{"formula": "Zr2Si", "sg": "I4/mcm", "xc": "SCAN", "DOS near EF (about ±0.2 eV) [states/eV per atom]": 0.456}
{"formula": "Cu3TaS3Se", "sg": "R3m", "xc": "PET-MAD-S 1.6 (machine-learned potential)", "remark": "without LO-TO splitting", "ω_max(Γ) [cm⁻¹]": 418}
{"formula": "AgInSn", "sg": "Pmc21", "xc": "r²SCAN", "cell volume per atom [Å3/atom]": 23}
{"formula": "Pb4HgS3Se2", "sg": "R3m", "xc": "HSE06", "lowest optical-branch frequency at the BZ center (negative for an imaginary mode) [cm⁻¹]": -25.98}
{"formula": "CuAg3", "sg": "P-6m2", "xc": "EAM (force field)", "second-order elastic constant C44 [GPa]": 26.39, "VRH Poisson's ratio": 0.365, "longitudinal sound velocity vl (polycrystalline) [km s⁻¹]": 3.910, "speed of sound (shear waves, polycrystal) [km s⁻¹]": 1.802, "Debye temperature from elastic constants [K]": 239.5}
{"formula": "NaSnBr3", "sg": "Cmc21", "xc": "r2SCAN+rVV10", "theoretical bandgap energy [eV]": 2.6}
{"formula": "wurtzite CdSe", "case": "+2.25% shear, axes [1-100] and [0001]", "xc": "PBEsol", "remark": "without LO-TO splitting", "ω_max(Γ) [cm⁻¹]": 184}
{"formula": "TiIn3", "sg": "I4/mmm", "xc": "HISS", "lowest optical-branch frequency at the BZ center (negative for an imaginary mode) [cm⁻¹]": 81.57}